Calculated properties

formula  space group  system  method  remark  substitutional energy [eV]
AuSnSb2  I-42d  In substituting for Sn, 1 in 8  HSE06  -  0.1
LaYBiTe  R3m, no. 160  substitutional Se on the Te site, 1-in-7 replacement  PBEsol  -  -0.6
ordered PtS₀.₅Se₀.₅  P4̄m2, no. 115  substitutional O on the S site, 1-in-8 replacement  vdW-DF2  doubtful: it includes the strain energy of another functional's geometry  0.4
NbCrN  P4/nmm  P substituting for N, 1 in 8  r2SCAN  -  4.2
Y₃Ag₃Ga₈  C2/m, no. 12  substitutional Zr on the Y site (17-fold site), 1-in-6 replacement  SevenNet-0 (machine-learned potential)  -  0.8
CdSb₂O₆  P3̄1m, no. 162  substitutional Mo on the Sb site, 1-in-6 replacement  vdW-DF  doubtful: it includes the strain energy of another functional's geometry  -2.7
ordered Mg₀.₂₅Cd₀.₇₅S₀.₇₅Se₀.₂₅  P1, no. 1  substitutional Bi on the Cd site (next to 3 S and 1 Se), 1-in-12 replacement  LDA  doubtful: it includes the strain energy of another functional's geometry  2.3
ZrS₃ (zirconium trisulfide)  P2₁/m, no. 11  substitutional Te on the Zr site, 1-in-8 replacement  r²SCAN+D3(BJ)  -  6.6
Ti₃TaC₂N₂  R3̄m, no. 166  substitutional vanadium on the Ta site, 1-in-4 replacement  r²SCAN+SOC  -  0.4
YZrSb  I4/mmm, no. 139  substitutional Pb on the Sb site, 1-in-10 replacement  HSE06  doubtful: it includes the strain energy of another functional's geometry  1.4
famatinite (Cu₃SbS₄)  -  substitutional Zr on the Sb site, 1-in-4 replacement  MACE-MPA-0 (machine-learned potential)  -  -3.6
Ba₃MoO₆  C2/m, no. 12  substitutional Pb on the Ba site (6-fold site), 1-in-12 replacement  r2SCAN  -  3.6